Computed values

crystal, space group, functional, EPC constant λ
Zr2Ge2SbTe, No. 99, linear response in PBEsol, 0.32